Simulation summary

In3Ga2AlAsN5 (P3m1)
functional: r2SCAN
remark: doubtful: it includes the strain energy of another functional's geometry
mixing enthalpy with respect to P3m1 In$_3$Ga$_2$AlAs$_6$ and P3m1 In$_3$Ga$_2$AlN$_6$: 165.5 meV atom⁻¹